Calculated properties

| Compound | Case | Method | Remark | ΔH_rxn at 298 K [kJ mol⁻¹] |
|---|---|---|---|---|
| gas-phase reaction Al(CH3CH(CH3)O)(CH3)2 + HOSiH2OSiH2OH → Al(OSiH2OSiH2OH)(CH3)2 + CH3CH(CH3)OH | second reactant: a molecular model of a pair of neighbouring silanols; surface modeled: silica | PW6B95-D3(BJ)//ωB97X-D3(BJ) | not checked against measurements; the new group bends back onto the metal, which a surface may not allow | -83.5 |